Simulation summary

crystal & space group & case & functional & remark & result \\
\hline
HfAl4C4 & P-3m1 & interstitial He & r2SCAN & in a cell of 27 atoms & He–host binding energy for a single guest atom -1.90 eV; volume change on inserting one He atom 3.1 Å3 \\
gruzdevite (Cu6Hg3Sb4S12) & - & - & HSE06 & - & ΔHf -0.3 eV per atom \\
PbSnTe2 & No. 11 & - & r2SCAN+rVV10 & - & density 7.27 g/cm^3; E_compound − E_competing phases 36 meV/atom; E_coh per atom 3.24 eV per atom \\
Y3AlO6 & No. 36 & - & r2SCAN & - & ΔHf -3.7 eV per atom \\
Sr4Fe4O11 & No. 65 & interstitial O & r2SCAN+U & - & volume change on inserting one O atom -1.4 Å3; Δμ_tot of the cell upon incorporation of a single O atom 0.10 μ_B; abs(ΔV) for one added O atom 1.4 Å3 \\
CdBe3Te4 & No. 121 & - & r2SCAN & - & high-frequency dielectric constant ε∞ (r2SCAN) 7.14 \\
Mo15N16 & Cm & (24-1) surface & r2SCAN & - & surface energy γ 2.2 J/m^2 \\
WMoGa2B2 & Pmmn & - & r2SCAN & - & atomic volume 12 Å^3/atom \\
Sn5As6 & No. 166 & non-spin-polarized & r2SCAN & - & ΔHf 0.0 eV per atom \\
HgZn2Si3As6 (3 2 0) & No. 33 & - & r2SCAN & - & surface energy γ 0.6 J/m^2 \\
CaTh2N3F & No. 166 & - & HSE06 & - & theoretical smallest valence-to-conduction band separation at the same k-point 2.64 eV; theoretical band gap including spin-orbit coupling 1.89 eV \\
DyLuCu2O4 & P-3m1 & (10-10) surface & band alignment (HSE06, as a correction to r2SCAN+rVV10) & 4f levels left out & minimum band offset relative to GaAs (HSE06) 0.48 eV; VBO for holes coming from GaAs (HSE06, most stable face) 0.48 eV; conduction-band discontinuity with respect to GaAs (HSE06 hybrid functional, lowest-energy surface) 2.00 eV \\
ScGaO3 & No. 62 & - & r2SCAN+rVV10 & - & net spin moment 0.0 μ_B/atom \\
spinel LiTi2O4 & Fd-3m & (111) surface & r2SCAN & - & surface energy γ 1.2 J/m^2 \\
Mg12Zn7Al2 (0001) & No. 143 & - & the study of adsorption in HSE06 (starting from r2SCAN's structures) & - & E_ads of OH (HSE06) -1.47 eV; adsorption energy E_ads of Cl at the HSE06 level -1.64 eV; HSE06-calculated ΔE_Cl* − ΔE_OH* -0.17 eV \\
NdYB2N4 & No. 5 & - & r2SCAN & - & density 5.51 g/cm^3; E_compound − E_competing phases 18 meV/atom \\